Calculated properties

Formula & Space group & System & Method & Result \\
\hline
orthorhombic MgGeN2 & Pna21 & Mn on Mg's site & the study of a defect in HSE06 (on r2SCAN's structures) & depth of the defect donor level from the conduction band edge (HSE06 hybrid functional) 3.16 eV; HSE06 trap depth of the deepest defect level, relative to the nearest band edge 0.98 eV \\
monoclinic LaCuS$_{2}$ & P2$_{1}$/c, monoclinic & H$_{i}$ defect & the study of a defect in HSE06 (on r2SCAN's structures) & depth of the defect donor level from the conduction band edge (HSE06 hybrid functional) 0.97 eV; E$_{A}$ − E$_{VBM}$ of the defect (HSE06) 1.23 eV; HSE06 trap depth of the deepest defect level, relative to the nearest band edge 0.97 eV \\
monoclinic Cu$_{2}$Si$_{2}$S$_{5}$ & C2, monoclinic & P$_{S}$ defect & hybrid DFT (HSE06) & depth of the defect donor level from the conduction band edge (HSE06 hybrid functional) 3.00 eV \\
cubic BAs & F-43m & interstitial H & the study of a defect in HSE06 (on r2SCAN's structures) & depth of the defect donor level from the conduction band edge (HSE06 hybrid functional) 0.98 eV; E$_{A}$ − E$_{VBM}$ of the defect (HSE06) 1.16 eV; HSE06 trap depth of the deepest defect level, relative to the nearest band edge 0.85 eV \\
orthorhombic Y$_{2}$TeS$_{2}$ & Immm, orthorhombic & H$_{i}$ defect & the study of a defect in HSE06 (on r2SCAN's structures) & depth of the defect donor level from the conduction band edge (HSE06 hybrid functional) 1.10 eV; E$_{A}$ − E$_{VBM}$ of the defect (HSE06) 1.52 eV; HSE06 trap depth of the deepest defect level, relative to the nearest band edge 1.10 eV \\
monoclinic SrSn$_{3}$S$_{4}$ & Cm, monoclinic & H$_{i}$ defect & the study of a defect in HSE06 (on r2SCAN's structures) & depth of the defect donor level from the conduction band edge (HSE06 hybrid functional) 0.35 eV; E$_{A}$ − E$_{VBM}$ of the defect (HSE06) 1.25 eV; HSE06 trap depth of the deepest defect level, relative to the nearest band edge 0.35 eV \\
RbK3Se4 & C2 & interstitial H & the study of a defect in HSE06 (on r2SCAN+rVV10's structures) & depth of the defect donor level from the conduction band edge (HSE06 hybrid functional) 1.62 eV; E$_{A}$ − E$_{VBM}$ of the defect (HSE06) 0.90 eV; HSE06 trap depth of the deepest defect level, relative to the nearest band edge 0.90 eV \\
orthorhombic RbGeI$_{3}$ & Pna2$_{1}$, orthorhombic & H$_{i}$ defect & the study of a defect in HSE06 (on r2SCAN+rVV10's structures) & depth of the defect donor level from the conduction band edge (HSE06 hybrid functional) 1.30 eV; E$_{A}$ − E$_{VBM}$ of the defect (HSE06) 0.66 eV; HSE06 trap depth of the deepest defect level, relative to the nearest band edge 0.66 eV \\
LaInF6 & P21/m & interstitial H & the study of a defect in HSE06 (on r2SCAN's structures) & depth of the defect donor level from the conduction band edge (HSE06 hybrid functional) 1.72 eV; E$_{A}$ − E$_{VBM}$ of the defect (HSE06) 5.65 eV; HSE06 trap depth of the deepest defect level, relative to the nearest band edge 1.72 eV \\
orthorhombic AgCu$_{2}$I$_{3}$ & Imm2, orthorhombic & H$_{i}$ defect & the study of a defect in HSE06 (on r2SCAN+rVV10's structures) & depth of the defect donor level from the conduction band edge (HSE06 hybrid functional) 2.01 eV; E$_{A}$ − E$_{VBM}$ of the defect (HSE06) 0.88 eV; HSE06 trap depth of the deepest defect level, relative to the nearest band edge 0.88 eV \\